DFT results

[r2SCAN] Ta2Mo2C3 in C2/m: plasma energy in r2SCAN = 4.02 eV, resistivity at 300 K of a square wire 8 nm wide in r2SCAN = 57.1 μΩ cm, phonon-limited resistivity at 77 K by Ziman's formula in r2SCAN = 6.58 μΩ cm, Drude lifetime of the electrons at 300 K in r2SCAN = 6.4 fs, rise of the phonon-limited resistivity with temperature at 300 K in r2SCAN = 0.398 % per K, ratio of the highest to the lowest resistivity by direction in r2SCAN = 1.37
[the bands' velocities (r²SCAN, with PBEsol's spin-orbit correction)] InSnTe2 in R-3m: plasma energy in r2SCAN = 4.60 eV
[the bands' velocities (r²SCAN, with PBEsol's spin-orbit correction)] HfNb3C4 in Pm-3m: plasma energy in r2SCAN = 6.73 eV
[r2SCAN] RhPd3Bi8 in P2/m: plasma energy in r2SCAN = 4.61 eV, resistivity at 300 K of a square wire 8 nm wide in r2SCAN = 36.1 μΩ cm, phonon-limited resistivity at 77 K by Ziman's formula in r2SCAN = 5.24 μΩ cm, Drude lifetime of the electrons at 300 K in r2SCAN = 9.5 fs, rise of the phonon-limited resistivity with temperature at 300 K in r2SCAN = 0.343 % per K, ratio of the highest to the lowest resistivity by direction in r2SCAN = 1.69
[the bands' velocities (r²SCAN, with PBEsol's spin-orbit correction)] ThSbTe in P4/nmm: plasma energy in r2SCAN = 3.86 eV
[r2SCAN] V8GaC4 in C2/m: plasma energy in r2SCAN = 2.39 eV, resistivity at 300 K of a square wire 8 nm wide in r2SCAN = 76.9 μΩ cm, phonon-limited resistivity at 77 K by Ziman's formula in r2SCAN = 8.98 μΩ cm, Drude lifetime of the electrons at 300 K in r2SCAN = 8.5 fs, rise of the phonon-limited resistivity with temperature at 300 K = 0.416 % per K, ratio of the highest to the lowest resistivity by direction in r2SCAN = 2.37
[the bands' velocities (r²SCAN, with PBEsol's spin-orbit correction)] Li5Sn2 in R-3m: plasma energy in r2SCAN = 4.16 eV
[r2SCAN] Sc5Zr3N8 in R-3m: plasma energy in r2SCAN = 5.86 eV, resistivity at 300 K of a square wire 8 nm wide in r2SCAN = 28.5 μΩ cm, phonon-limited resistivity at 77 K by Ziman's formula in r2SCAN = 0.51 μΩ cm, Drude lifetime of the electrons at 300 K in r2SCAN = 12.1 fs, rise of the phonon-limited resistivity with temperature at 300 K in r2SCAN = 0.500 % per K, ratio of the highest to the lowest resistivity by direction = 1.01
[r2SCAN] Zr2CuGe4 in Cmcm: plasma energy in r2SCAN = 3.56 eV, resistivity at 300 K of a square wire 8 nm wide in r2SCAN = 41.5 μΩ cm, phonon-limited resistivity at 77 K by Ziman's formula in r2SCAN = 3.70 μΩ cm, Drude lifetime of the electrons at 300 K in r2SCAN = 13.7 fs, rise of the phonon-limited resistivity with temperature at 300 K in r2SCAN = 0.370 % per K, ratio of the highest to the lowest resistivity by direction in r2SCAN = 3.36
[r2SCAN] Sc5P4Se in I4/m: plasma energy in r2SCAN = 3.66 eV, resistivity at 300 K of a square wire 8 nm wide in r2SCAN = 31.5 μΩ cm, phonon-limited resistivity at 77 K by Ziman's formula in r2SCAN = 1.17 μΩ cm, Drude lifetime of the electrons at 300 K in r2SCAN = 24.8 fs, rise of the phonon-limited resistivity with temperature at 300 K = 0.411 % per K, ratio of the highest to the lowest resistivity by direction in r2SCAN = 1.09
[r2SCAN] Li4ZnGa in Cmcm: plasma energy in r2SCAN = 5.32 eV, resistivity at 300 K of a square wire 8 nm wide in r2SCAN = 28.6 μΩ cm, phonon-limited resistivity at 77 K by Ziman's formula in r2SCAN = 3.31 μΩ cm, Drude lifetime of the electrons at 300 K in r2SCAN = 7.9 fs, rise of the phonon-limited resistivity with temperature at 300 K in r2SCAN = 0.376 % per K, ratio of the highest to the lowest resistivity by direction in r2SCAN = 1.34
[r2SCAN] Ag2Au8In in C2/m: plasma energy in r2SCAN = 6.68 eV, resistivity at 300 K of a square wire 8 nm wide in r2SCAN = 20.5 μΩ cm, phonon-limited resistivity at 77 K by Ziman's formula = 1.72 μΩ cm, Drude lifetime of the electrons at 300 K in r2SCAN = 14.3 fs, rise of the phonon-limited resistivity with temperature at 300 K in r2SCAN = 0.340 % per K, ratio of the highest to the lowest resistivity by direction in r2SCAN = 1.15
[the bands' velocities (r²SCAN, with PBEsol's spin-orbit correction)] MgAg6Sn in Pmm2, spin-orbit: if heavy: plasma energy in r2SCAN = 6.83 eV
[r2SCAN] Zr3AlO in Cmcm: plasma energy in r2SCAN = 3.61 eV, resistivity at 300 K of a square wire 8 nm wide in r2SCAN = 25.0 μΩ cm, phonon-limited resistivity at 77 K by Ziman's formula = 4.96 μΩ cm, Drude lifetime of the electrons at 300 K in r2SCAN = 9.8 fs, rise of the phonon-limited resistivity with temperature at 300 K in r2SCAN = 0.382 % per K, ratio of the highest to the lowest resistivity by direction in r2SCAN = 6.73
[r2SCAN] Er3CuAl3Ge2 in P-62m: plasma energy in r2SCAN = 3.64 eV, resistivity at 300 K of a square wire 8 nm wide in r2SCAN = 49.5 μΩ cm, phonon-limited resistivity at 77 K by Ziman's formula in r2SCAN = 5.14 μΩ cm, Drude lifetime of the electrons at 300 K in r2SCAN = 10.7 fs, rise of the phonon-limited resistivity with temperature at 300 K in r2SCAN = 0.368 % per K, ratio of the highest to the lowest resistivity by direction in r2SCAN = 1.34
[the bands' velocities (r²SCAN, with PBEsol's spin-orbit correction)] LaPt2B2C in I4/mmm: plasma energy in r2SCAN = 4.33 eV
[r2SCAN] Y3ZrN4 in Cmmm: plasma energy in r2SCAN = 4.80 eV, resistivity at 300 K of a square wire 8 nm wide in r2SCAN = 34.1 μΩ cm, phonon-limited resistivity at 77 K by Ziman's formula in r2SCAN = 0.97 μΩ cm, Drude lifetime of the electrons at 300 K in r2SCAN = 12.9 fs, rise of the phonon-limited resistivity with temperature at 300 K in r2SCAN = 0.468 % per K, ratio of the highest to the lowest resistivity by direction in r2SCAN = 1.03
[r2SCAN] ZrNb2C2 in Immm: plasma energy in r2SCAN = 4.10 eV, resistivity at 300 K of a square wire 8 nm wide in r2SCAN = 21.1 μΩ cm, phonon-limited resistivity at 77 K by Ziman's formula in r2SCAN = 1.69 μΩ cm, Drude lifetime of the electrons at 300 K in r2SCAN = 16.5 fs, rise of the phonon-limited resistivity with temperature at 300 K in r2SCAN = 0.443 % per K, ratio of the highest to the lowest resistivity by direction in r2SCAN = 3.60
[r2SCAN] Zr3GaO in Cmcm: plasma energy in r2SCAN = 3.39 eV, resistivity at 300 K of a square wire 8 nm wide in r2SCAN = 28.4 μΩ cm, phonon-limited resistivity at 77 K by Ziman's formula in r2SCAN = 5.68 μΩ cm, Drude lifetime of the electrons at 300 K in r2SCAN = 10.2 fs, rise of the phonon-limited resistivity with temperature at 300 K in r2SCAN = 0.375 % per K, ratio of the highest to the lowest resistivity by direction in r2SCAN = 6.10
[r2SCAN] BaThCd4 in P6/mmm: plasma energy in r2SCAN = 2.95 eV, resistivity at 300 K of a square wire 8 nm wide in r2SCAN = 60.9 μΩ cm, phonon-limited resistivity at 77 K by Ziman's formula in r2SCAN = 12.96 μΩ cm, Drude lifetime of the electrons at 300 K = 9.67 fs, rise of the phonon-limited resistivity with temperature at 300 K in r2SCAN = 0.341 % per K, ratio of the highest to the lowest resistivity by direction in r2SCAN = 5.09
[the bands' velocities (r²SCAN, with PBEsol's spin-orbit correction)] insizwaite (PtBi2): plasma energy in r2SCAN = 2.08 eV
[the bands' velocities (r²SCAN, with PBEsol's spin-orbit correction)] Lu5Pb3 in P6_3/mcm: plasma energy in r2SCAN = 1.69 eV
[r2SCAN] La2Ag3Zn in Cm: plasma energy in r2SCAN = 3.71 eV, resistivity at 300 K of a square wire 8 nm wide in r2SCAN = 59.4 μΩ cm, phonon-limited resistivity at 77 K by Ziman's formula in r2SCAN = 11.97 μΩ cm, Drude lifetime of the electrons at 300 K = 6.54 fs, rise of the phonon-limited resistivity with temperature at 300 K in r2SCAN = 0.341 % per K, ratio of the highest to the lowest resistivity by direction in r2SCAN = 1.35
[r2SCAN] TaMoN in P4/nmm: plasma energy in r2SCAN = 5.53 eV, resistivity at 300 K of a square wire 8 nm wide in r2SCAN = 23.9 μΩ cm, phonon-limited resistivity at 77 K by Ziman's formula in r2SCAN = 1.71 μΩ cm, Drude lifetime of the electrons at 300 K in r2SCAN = 12.9 fs, rise of the phonon-limited resistivity with temperature at 300 K in r2SCAN = 0.386 % per K, ratio of the highest to the lowest resistivity by direction = 7.36
[the bands' velocities (r²SCAN, with PBEsol's spin-orbit correction)] Ta4Ru in I4/m: plasma energy in r2SCAN = 5.05 eV
[the bands' velocities (r²SCAN, with PBEsol's spin-orbit correction)] AuI2 in C2/m: plasma energy in r2SCAN = 3.19 eV
[r2SCAN] Tb6ScS8 in Fm-3m: plasma energy in r2SCAN = 4.45 eV, resistivity at 300 K of a square wire 8 nm wide in r2SCAN = 39.3 μΩ cm, phonon-limited resistivity at 77 K by Ziman's formula = 5.02 μΩ cm, Drude lifetime of the electrons at 300 K in r2SCAN = 8.4 fs, rise of the phonon-limited resistivity with temperature at 300 K in r2SCAN = 0.361 % per K, ratio of the highest to the lowest resistivity by direction in r2SCAN = 1.00
[r2SCAN] ordered Hf1.5Zr0.5N in C2/m: plasma energy in r2SCAN = 3.40 eV, resistivity at 300 K of a square wire 8 nm wide in r2SCAN = 70.5 μΩ cm, phonon-limited resistivity at 77 K by Ziman's formula in r2SCAN = 8.69 μΩ cm, Drude lifetime of the electrons at 300 K = 6.99 fs, rise of the phonon-limited resistivity with temperature at 300 K in r2SCAN = 0.387 % per K, ratio of the highest to the lowest resistivity by direction in r2SCAN = 1.54
[r2SCAN] Pr3Cu4Sn4 in Immm: plasma energy in r2SCAN = 2.96 eV, resistivity at 300 K of a square wire 8 nm wide in r2SCAN = 36.5 μΩ cm, phonon-limited resistivity at 77 K by Ziman's formula in r2SCAN = 4.98 μΩ cm, Drude lifetime of the electrons at 300 K in r2SCAN = 21.6 fs, rise of the phonon-limited resistivity with temperature at 300 K in r2SCAN = 0.348 % per K, ratio of the highest to the lowest resistivity by direction = 2.28
[r2SCAN] PrNiP in P6_3/mmc: plasma energy in r2SCAN = 3.07 eV, resistivity at 300 K of a square wire 8 nm wide in r2SCAN = 52.5 μΩ cm, phonon-limited resistivity at 77 K by Ziman's formula in r2SCAN = 7.88 μΩ cm, Drude lifetime of the electrons at 300 K in r2SCAN = 9.8 fs, rise of the phonon-limited resistivity with temperature at 300 K = 0.369 % per K, ratio of the highest to the lowest resistivity by direction in r2SCAN = 3.82
[r2SCAN] Hf2CN in R-3m: plasma energy in r2SCAN = 6.94 eV, resistivity at 300 K of a square wire 8 nm wide in r2SCAN = 24.6 μΩ cm, phonon-limited resistivity at 77 K by Ziman's formula in r2SCAN = 1.08 μΩ cm, Drude lifetime of the electrons at 300 K in r2SCAN = 9.3 fs, rise of the phonon-limited resistivity with temperature at 300 K = 0.458 % per K, ratio of the highest to the lowest resistivity by direction in r2SCAN = 1.10
[r2SCAN] NaBa4Cd3 in Pmmm: plasma energy in r2SCAN = 3.30 eV, resistivity at 300 K of a square wire 8 nm wide in r2SCAN = 63.9 μΩ cm, phonon-limited resistivity at 77 K by Ziman's formula in r2SCAN = 12.96 μΩ cm, Drude lifetime of the electrons at 300 K = 8.1 fs, rise of the phonon-limited resistivity with temperature at 300 K in r2SCAN = 0.338 % per K, ratio of the highest to the lowest resistivity by direction in r2SCAN = 1.50